First-principles data

With HSE06, we obtain for a (110) film of MgSbSe2Br (about 11 Å thick (on the ordered crystal's own axes)) an electron affinity of 3.93 eV.

Calculations on neutral antisite sulfur on the hafnium sublattice (S<sub>Hf</sub>) in a sheet of hafnium titanium sulfide Hf<sub>2</sub>TiS<sub>6</sub> (36-atom cell) with LDA (remark: doubtful) yield an electron affinity of 5.55 eV.

Calculations on LaSbP<sub>2</sub>(010) (Cm) (4.0 Å film) with r²SCAN yield an electron affinity of 4.85 eV.

Calculations on lutetium niobate(001) (C2/m) (13.5 Å film) with HSE06 yield an electron affinity of 3.62 eV.

With HSE06, we obtain for Ga<sub>2</sub>MgGeN<sub>4</sub>(100) (I-42m) (4.6 Å film) an electron affinity of 5.89 eV.

Calculations on a slab cut parallel to the (010) plane of titanium orthosilicate (about 9 Å thick (on the ordered crystal's own axes), with S for the outermost O) with HSE06 yield an electron affinity of 5.56 eV.

Calculations on a two-dimensional (2D) nanosheet of PoHgSe<sub>2</sub> (C2/m) (2 layers) with rVV10 yield an electron affinity of 4.45 eV.

With EV93, we obtain for Ga<sub>2</sub>In<sub>2</sub>PSb<sub>3</sub>(11-20) (P3m1) (10.8 Å film) an electron affinity of 3.38 eV.